DFT results

PET-OMAD-S (machine-learned potential) gives YAuSTe (R-3m, rhombohedral) (remark: doubtful: it includes the strain energy of another functional's geometry) an enthalpy of formation of -1.1 eV atom⁻¹.

r2SCAN meta-GGA gives Ca2CoAlO6 (C2/m, monoclinic) a net spin moment of 0.2 μB/atom.

PET-OMat-S (machine-learned potential) gives Ag2CuIn9 (C2/m) (remark: doubtful: it relaxed to a cell whose proportions differ from the given one's by over 8%) an enthalpy of formation of 0.1 eV atom⁻¹.

TPSS predicts that AuAgIn2 (P3m1, trigonal) (remark: doubtful) has a mean magnitude of the group velocity on the Fermi surface of 7.982 10⁵ m/s.

HSE06 hybrid DFT gives ZnCd7SeTe7 (Pmm2, orthorhombic) a cell volume per atom of 34 Å³/atom.

SevenNet-l3i5 (machine-learned potential) gives YCu2AlGa (I4mm) a Hill shear modulus of 20.25 GPa, a Hill Young's modulus E_H of 56.30 GPa, an elastic modulus C11 of 122.7 GPa, an elastic modulus C12 of 58.19 GPa, an elastic modulus C13 of 78.78 GPa and an elastic modulus C33 of 92.55 GPa.

r2SCAN meta-GGA gives MgCuZn2Se4 (I-42m, tetragonal) (-2% uniaxial strain along [100]) an energy relative to the unstrained structure of 0.579 meV atom⁻¹ and a tension-positive uniaxial stress of -0.338 GPa.

r2SCAN meta-GGA gives Rh2CuNiAl2 (Cmcm) a calculated density of 6.927 g/cm3, an avg. NN distance r_NN of 2.462 angstrom, an a of 8.615 angstrom, a lattice constant b of 7.789 angstrom and a c-axis lattice parameter of 5.459 angstrom.